DFT results

Calculations on aqueous-phase Si–O bond scission by H3PO4 + H3O⁺ in the SiO2 model cluster Si(OSiH3)F2-OSiH3 (reactants plus 3 explicit H2O, preformed etchant complex conc. 1 M, associative mechanism) with PBE0-D3(BJ)/SMD//B3LYP-D4 (remark: this method missed its lab check) yield a Gibbs energy of the reactant complex relative to the separated reactants (25 °C) of 25.1 kJ/mol, a Gibbs energy of the first intermediate relative to the separated reactants (adduct, 25 °C) of 54.4 kJ/mol, a Gibbs energy of the second intermediate relative to the separated reactants (adduct, 25 °C) of 46.2 kJ/mol, a Gibbs energy of the third intermediate relative to the separated reactants (adduct, 25 °C) of 58.8 kJ/mol, a Gibbs energy of the third transition state relative to the separated reactants (Si-O breaks, 25 °C) of 63.3 kJ/mol and a Gibbs energy of the product complex relative to the separated reactants (25 °C) of 37.7 kJ/mol.
Calculations on the aqueous reaction of H3PO4 with Si(NH2)F2–NHSiH3 (a molecular model of silicon nitride) to cleave the Si–N linkage (1 M etchant, 3 more waters treated explicitly, associative channel) with r²SCAN-D4/SMD//B3LYP-D4 (remark: this method missed its lab check) yield a Gibbs energy of the reactant complex relative to the separated reactants (25 °C) of 17.9 kJ/mol, a Gibbs energy of the first intermediate relative to the separated reactants (adduct, 25 °C) of -36.3 kJ/mol, a Gibbs energy of the second transition state relative to the separated reactants (Si-O forms, 25 °C) of -5.1 kJ/mol, a Gibbs energy of the second intermediate relative to the separated reactants (adduct, 25 °C) of -24.7 kJ/mol, a Gibbs energy of the third intermediate relative to the separated reactants (adduct, 25 °C) of -57.5 kJ/mol and a Gibbs energy of the fourth intermediate relative to the separated reactants (adduct, 25 °C) of -72.8 kJ/mol.
With r²SCAN-D4/SMD//B3LYP-D4, we obtain for the aqueous cleavage of the Mo-O bond of MoO2(OH)-OMoO2OH (a cluster model of MoO3) by HBr (3 further explicit waters, etchant at 1 mol/L, its parts already together, a path on which the metal first binds the new group) (remark: this method missed its lab check; includes the metal's uptake of water; the metal may hold too few waters; forms with a further bridge, which can be much lower, were left out) a Gibbs energy of the reactant complex relative to the separated reactants (25 °C) of -5.7 kJ/mol, a Gibbs energy of the first transition state relative to the separated reactants (Mo-Br forms, 25 °C) of 18.3 kJ/mol, a Gibbs energy of the intermediate relative to the separated reactants (with the bond whole and a new group other than water on the metal, 25 °C) of 12.5 kJ/mol and a Gibbs energy of the product complex relative to the separated reactants (25 °C) of 15.0 kJ/mol.
Calculations on the aqueous cleavage of the Hf-N bond of Hf(NH2)3-NHHf(NH2)3 (a cluster model of a nitrogen-rich nitride of Hf) by HF with H3O⁺ (extra explicit H2O: 3, etchant: 1 mol/L, preassociated, pathway: metal binds incoming ligand first) with r²SCAN-D4/SMD//B3LYP-D4 (remark: this method missed its lab check; includes the metal's uptake of water; the metal may hold too few waters; forms with a further bridge, which can be much lower, were left out) yield a Gibbs energy of the reactant complex relative to the separated reactants (25 °C) of -586.8 kJ/mol, a Gibbs energy of the first transition state relative to the separated reactants (Hf-F forms, 25 °C) of -562.8 kJ/mol, a Gibbs energy of the intermediate relative to the separated reactants (with the bond whole and a new group other than water on the metal, 25 °C) of -646.9 kJ/mol, a Gibbs energy of the second transition state relative to the separated reactants (Hf-N breaks, 25 °C) of -608.8 kJ/mol and a Gibbs energy of the product complex relative to the separated reactants (25 °C) of -637.2 kJ/mol.
Calculations on the aqueous cleavage of the Si-H bond of Si(OSiH3)3-H (a cluster model of silicon's native oxide) by HF with H3O⁺ (reactants plus 3 explicit H2O, preformed etchant complex conc. 1 M, associative mechanism) with ωB97M-V/C-PCM//B3LYP-D4 (remark: this method missed its lab check) yield a Gibbs energy of the reactant complex relative to the separated reactants (25 °C) of 51.0 kJ/mol, a Gibbs energy of the first transition state relative to the separated reactants (Si-F forms and 2 H transfers, 25 °C) of 87.6 kJ/mol, a Gibbs energy of the intermediate relative to the separated reactants (adduct, 25 °C) of 80.8 kJ/mol, a Gibbs energy of the second transition state relative to the separated reactants (Si-H breaks and H transfer, 25 °C) of 107.6 kJ/mol and a Gibbs energy of the product complex relative to the separated reactants (25 °C) of -73.3 kJ/mol.
With r²SCAN-D4/SMD//B3LYP-D4, we obtain for the aqueous oxidation of the Si-H bond of Si(OSiH3)3-H (a cluster model of silicon's native oxide) by H2O2 with F⁻ (microsolvated by 3 additional waters, 1 M etchant with its components preassociated, oxidation via a stepwise route) (remark: this method missed its lab check) a Gibbs energy of the reactant complex relative to the separated reactants (25 °C) of 29.6 kJ/mol, a Gibbs energy of the first transition state relative to the separated reactants (Si-O forms and H transfer, 25 °C) of 51.2 kJ/mol, a Gibbs energy of the intermediate relative to the separated reactants (adduct, 25 °C) of 42.3 kJ/mol, a Gibbs energy of the second transition state relative to the separated reactants (H-O forms, Si-H breaks, O-O breaks and 2 H transfers, 25 °C) of 52.1 kJ/mol and a Gibbs energy of the product complex relative to the separated reactants (25 °C) of -426.9 kJ/mol.
With ωB97M-V/C-PCM//B3LYP-D4, we obtain for aqueous-phase Si–N bond cleavage by H2O in the silicon nitride model cluster Si(OH)3-NH2 (pure water, 4 explicit water molecules added, via the associative pathway) (remark: this method missed its lab check) a Gibbs energy of the reactant complex relative to the separated reactants (25 °C) of 11.9 kJ/mol, a Gibbs energy of the first transition state relative to the separated reactants (Si-O forms and H transfer, 25 °C) of 57.6 kJ/mol, a Gibbs energy of the first intermediate relative to the separated reactants (adduct, 25 °C) of 57.6 kJ/mol, a Gibbs energy of the second intermediate relative to the separated reactants (adduct, 25 °C) of -2.2 kJ/mol, a Gibbs energy of the third transition state relative to the separated reactants (Si-N breaks, 25 °C) of 6.4 kJ/mol and a Gibbs energy of the product complex relative to the separated reactants (25 °C) of -19.2 kJ/mol.
Calculations on the Ga-Sb bond-breaking step in wet etching of GaSb (modeled by the GaCl2(H2O)-SbH2 cluster) by liquid water (hydrolysis in pure water, 3 additional explicit water molecules) with LC-ωPBE-D3(BJ)/SMD//B3LYP-D4 (remark: this method missed its lab check; includes the metal's uptake of water; the metal may hold too few waters) yield a Gibbs energy of the reactant complex relative to the separated reactants (25 °C) of -5.7 kJ/mol, a Gibbs energy of the first transition state relative to the separated reactants (H transfer, 25 °C) of 72.3 kJ/mol, a Gibbs energy of the intermediate relative to the separated reactants (with the bond whole and no new group other than water on the metal, 25 °C) of 38.6 kJ/mol, a Gibbs energy of the second transition state relative to the separated reactants (Ga-Sb breaks, 25 °C) of 59.7 kJ/mol and a Gibbs energy of the product complex relative to the separated reactants (25 °C) of 2.4 kJ/mol.
Calculations on the reaction of the OH⁻ anion with WO2(OH)–OWO2OH (model compound for WO3) that cleaves the W–O linkage in water (1 M etchant, +6 explicit H2O, hydrolytic cleavage) with ωB97M-V/SMD//B3LYP-D4 (remark: this method missed its lab check; includes the metal's uptake of water; the metal may hold too few waters; forms with a further bridge, which can be much lower, were left out) yield a Gibbs energy of the reactant complex relative to the separated reactants (25 °C) of -94.0 kJ/mol, a Gibbs energy of the transition state relative to the separated reactants (W-O breaks, 25 °C) of -77.7 kJ/mol and a Gibbs energy of the product complex relative to the separated reactants (25 °C) of -85.3 kJ/mol.
Calculations on the aqueous cleavage of the Si-O bond of Si(OH)3-OSiH3 (a cluster model of SiO2) by HF2⁻ (no further explicit waters, etchant at 1 mol/L, associative path) with ωB97M-V/C-PCM//B3LYP-D4 (remark: this method missed its lab check; with so few waters the separated reactants lie too high, so the etchant seems too reactive) yield a Gibbs energy of the reactant complex relative to the separated reactants (25 °C) of -7.3 kJ/mol, a Gibbs energy of the first transition state relative to the separated reactants (Si-F forms, 25 °C) of 26.8 kJ/mol, a Gibbs energy of the intermediate relative to the separated reactants (adduct, 25 °C) of 13.9 kJ/mol, a Gibbs energy of the second transition state relative to the separated reactants (Si-O breaks and H transfer, 25 °C) of 31.1 kJ/mol and a Gibbs energy of the product complex relative to the separated reactants (25 °C) of -9.7 kJ/mol.
With PBE0-D3(BJ)/SMD//B3LYP-D4, we obtain for aqueous-phase Si–N bond cleavage by H2O in the silicon nitride model cluster Si(NHSiH3)(OH)2-NHSiH3 (pure water, 3 explicit water molecules added, via the associative pathway) (remark: this method missed its lab check) a Gibbs energy of the reactant complex relative to the separated reactants (25 °C) of 8.0 kJ/mol, a Gibbs energy of the first transition state relative to the separated reactants (Si-O forms and 2 H transfers, 25 °C) of 84.9 kJ/mol, a Gibbs energy of the first intermediate relative to the separated reactants (adduct, 25 °C) of 85.1 kJ/mol, a Gibbs energy of the second transition state relative to the separated reactants (H transfer, 25 °C) of 86.2 kJ/mol, a Gibbs energy of the second intermediate relative to the separated reactants (adduct, 25 °C) of 27.4 kJ/mol and a Gibbs energy of the product complex relative to the separated reactants (25 °C) of -17.1 kJ/mol.
With ωB97M-V/SMD//B3LYP-D4, we obtain for the aqueous oxidation of the Ge-Ge bond of Ge(GeH3)2F-GeH3 (a cluster model of germanium) by HO2⁻ (3 further explicit waters, etchant at 1 mol/L, multistep oxidation) (remark: this method missed its lab check) a Gibbs energy of the reactant complex relative to the separated reactants (25 °C) of 15.6 kJ/mol, a Gibbs energy of the intermediate relative to the separated reactants (adduct, 25 °C) of -9.5 kJ/mol, a Gibbs energy of the second transition state relative to the separated reactants (Ge-O forms, Ge-Ge breaks and O-O breaks, 25 °C) of 76.2 kJ/mol and a Gibbs energy of the product complex relative to the separated reactants (25 °C) of -373.0 kJ/mol.